First-principles data

Sr₂H₂(BH₄)I (No. 25), wavelength: 1064 by at 1064 nm, r²SCAN carried to HSE06's gap by Miller's rule → d_eff (1064 nm, best phase-matching direction) 0.00 pm/V, NLO FOM d²/n³ (phase-matched, 1064 nm) 0.00 pm²/V², powder SHG coefficient at 1064 nm 2.03 pm/V, d_max at 1064 nm for E(2ω) ∥ E(ω) 3.53 pm/V
LaGaWO6 (P312), wavelength: 1064 by at 1064 nm, r²SCAN carried to HSE06's gap by Miller's rule → d_eff (1064 nm, best phase-matching direction) 1.24 pm/V, NLO FOM d²/n³ (phase-matched, 1064 nm) 0.181 pm²/V², powder SHG coefficient at 1064 nm 1.29 pm/V, d_max at 1064 nm for E(2ω) ∥ E(ω) 1.87 pm/V